K3FeSi2O7 (space group P63/mmc) / PBE+U / atomic volume 14.2 A^3/atom
orthorhombic SnSi₄Ge₅ (space group Imm2, #44), (001) biaxial strain, ε = +1% / DFT-r2SCAN / cell length a 4.034 angstrom / unit cell dimension b 20.19 angstrom / c-axis length 5.614 angstrom / crystallographic density Dx 4.315 g/cc / mean nearest-neighbor separation 2.427 angstrom / shortest Si nearest-neighbour distance 2.404 angstrom
hexagonal HfNbN₂ (space group P6̄m2, #187) / DFT-PBEsol / crystallographic density Dx 11.21 g/cc / mean nearest-neighbor separation 2.230 angstrom / cell length a 2.990 angstrom / c-axis length 5.726 angstrom / average distance from the Nb site to its 6 nearest neighbors 2.217 angstrom
Zr2SSe3 (space group P3m1) / PBE+D3(BJ) / atomic volume 23.7 A^3/atom
trigonal Mg₂Hg₃Zn₃S₈ (space group P3m1, #156), (0001) biaxial strain, ε = +1% / MACE-MPA-0 (machine-learned potential) / atomic volume 23.7 A^3/atom
rhombohedral AuSn (space group R3̄m, #166) / DFT-PBEsol / crystallographic density Dx 11.77 g/cc / mean nearest-neighbor separation 2.833 angstrom / cell length a 3.754 angstrom / c-axis length 10.95 angstrom / shortest Au nearest-neighbor distance 2.833 angstrom; vs observed: AuSn (NiAs type, P63/mmc): density 11.6 g/cm³
tetragonal HfGeSi₄N₈ (space group I4̄, #82), ε_[001] = +0.5%, uniaxial / DFT-PBEsol / atomic volume 10.7 A^3/atom
HfZrN₂Br₂, 2D sheet, +1.5% in-plane uniaxial strain perpendicular to the shortest lattice vector / DFT-PBEsol / calculated lowest direct bandgap 2.103 eV
A15 Cr₃Ge, ε_[110] = -2%, uniaxial / DFT-PBEsol / atomic volume 11.5 A^3/atom
monoclinic ZrTiH₄ (space group C2/m, #12), (001) biaxial strain, ε = -1% / DFT-PBE / calculated Eg 0.00 eV
orthorhombic HfTiO₄ (hafnium titanate) (space group P2₁2₁2, #18), (001) biaxial strain, ε = -1% / DFT-PBE / atomic volume 11.3 A^3/atom
rhombohedral K₂Br₃ (space group R3̄c, #167), under 6 GPa / DFT-PBE / atomic volume 28.2 A^3/atom